tantalum disilicide (P6_222, No. 180), solute Ni atoms, chemical potentials bounded by the elemental phases or spontaneous vacancy formation, competing compounds not considered by r²SCAN (remark: this method missed its lab check) -> equilibrium activation energy Q for diffusion via Si vacancies in the Ta-rich limit, measured from its lowest-energy site 2.46 eV, activation energy for Si-vacancy-mediated diffusion at equilibrium under Si-rich conditions, referenced to the most stable site 3.15 eV
free-standing ZrO2 slab (parent phase: polar orthorhombic Pca21, orientation: (101), cation layers: 12), c as the polar axis, unpassivated, surface polarity assigned as cleaved by r2SCAN+rVV10 (remark: not checked against measurements; the film left that phase as it relaxed, and what it became depends on the search) -> mean cation–O bond length for 2-coordinate O on the positively polarized surface 2.03 Å, mean Bader charge qB of μ_2-O at the surface on the positive side of the polarization -1.26 e, mean cation–O bond length for 3-coordinate O on the positively polarized surface 2.12 Å, mean Bader charge qB of μ_3-O at the surface on the positive side of the polarization -1.32 e